DFT results

crystal; case; theory; remark; ¹⁷O C_Q [MHz]
amorphous InGaZnO4; "O atom (bonded to 1 In and 2 Ga; 2.76 Å from the defect) at interstitial H (charge +1; as a hydroxyl; nearest metals Ga at 2.4 Å, Ga at 2.5 Å, In at 2.5 Å, In at 2.6 Å and Zn at 3.3 Å)"; HSE06 on r²SCAN geometries; "such values missed their lab check; a learned potential made the glass"; 4.19